DFT results

With optB88-vdW//rev-vdW-DF2, we obtain for the reaction HCl* → Cl* + H* on Si-terminated TaSi2(10-12) precovered with 5.9 Si per nm² (1.53 nm² cell) (remark: the same calculation in rev-vdW-DF2 missed its lab check on clean surfaces' barriers; the search may have missed a lower arrangement of the layer) an Ea from the adsorbed reactant of 0.12 eV, a reverse activation barrier from the separately adsorbed products of 1.31 eV, an apparent activation energy relative to the gas-phase reactant of -0.20 eV and a change in transition-state energy from the clean surface, with both energies relative to the gas of -0.04 eV.